First-principles data

1. tetragonal YGa5Al in #123: MS-PBEl density of electronic states g(E) within roughly 0.4 eV on either side of the Fermi level 0.375 states/eV per atom